First-principles data

## Ru₂CoCuAl₂ (P4/mmm)
DFT (PBEsol) results
lowest q = 0 optical phonon frequency ν_opt (minus sign if imaginary): 130.6 cm⁻¹